First-principles data

With ωB97X-D3(BJ), we obtain for gaseous TeMe(OSiMe3)⁻ (doublet, anion of: methyl(trimethylsiloxo)tellurium) a Hirshfeld charge on the Te atom of -0.17 e, a Hirshfeld charge on the methyl ligand of -0.13 e, a Hirshfeld charge on the trimethylsiloxo ligand of -0.70 e, a Hirshfeld spin population on the Te atom of 0.73, a Hirshfeld spin population on the methyl ligand of 0.04 and a Hirshfeld spin population on the trimethylsiloxo ligand of 0.23.